Calculated properties

Calculations on the gas-phase dissociative electron attachment e⁻ + Al(iPr) → Al⁻ + iPr with PBE0-D3(BJ)//ωB97X-D3(BJ) (remark: not checked against measurements) yield a thermochemical threshold E<sub>th</sub>(0 K) of 1.91 eV.